Calculated properties

With r²SCAN, we obtain for a vacant Hf site on the Al/Hf-terminated (001) facet of HfAl (structure type CrB) (ideal cut) (remark: not checked against measurements; its lowest form is Al vacancy plus Al on Hf's site; uses lower magnetic states in which it wasn't relaxed; this ideal face wouldn't be stable in equilibrium) an attempt frequency ν$_{0}$ (Vineyard) along [100] of 100 THz and a TS imaginary frequency, magnitude, [100] direction of 2.2 THz.